Computed values

1. hafnium(IV) silicate (I4_1/amd), V(Si), charge -1, spin 1/2, about C1 symmetry, nucleus: Hf with 8 O at 1.97 to 2.40 Å, 3.2 Å from the atom with the most spin: PBEsol on HSE06 geometries atomic spin population (Voronoi partitioning) -0.001 electrons
2. ordered Hf0.5Zr0.5O2 (Pc), V(O)-V(O) complex, polar orthorhombic phase, Hf and Zr in alternate (001) planes, charge -1, spin 1/2, on the O site with 2 Hf and 2 Zr at a mean 2.19 Å and the O site with 2 Hf and 2 Zr at a mean 2.19 Å, about C1 symmetry, nucleus: Zr with 6 O at 2.07 to 2.24 Å, 3.4 Å from the atom with the most spin: HSE (remark: this charge is never the stable one) atomic spin population (Voronoi partitioning) 0.059 electrons, s-orbital spin population in the atom's PAW sphere 0.001 electrons, d-projected spin magnetization within the atom's PAW sphere 0.034 electrons